DFT results

Al2Os2NdB (P4/mmm) / PET-OMat-S (machine-learned potential) / bulk modulus B: 149 GPa
MoW3S3Se5 (P3m1), at 3 GPa / rVV10 / softest optical mode frequency at q = 0 (negative if unstable): 20.75 cm⁻¹
Ca3Sc2O6 (I4/mmm) / HSE06 hybrid DFT / calculated smallest direct gap: 4.413 eV / harmonic average of the effective mass of holes over crystal directions: 1.185 m_e
Cs2KRbAg2Sb2 (Pm) / vdW-DF3-opt2 / ΔE_mix vs. Ama2 CsRbAgSb and Ama2 CsKAgSb: -0.355 meV per atom
PtNb7 (I4/mmm), on the lattice of V7Pt / MACE-MPA-0 (machine-learned potential) / softest optical mode frequency at q = 0 (negative if unstable): 158.2 cm⁻¹
Cs2PtCl2Br2 (Pmm2) / HSE06 hybrid DFT / calculated smallest direct gap: 3.368 eV
Al5Sb3Se3 (Pmm2) / r2SCAN meta-GGA (remark: without LO-TO splitting) / highest-frequency Γ mode without LO–TO splitting: 412 cm⁻¹
Ba3SnTi2O9 (P-3m1) / HSE06 hybrid DFT / formation energy from the elements: -2.9 eV/atom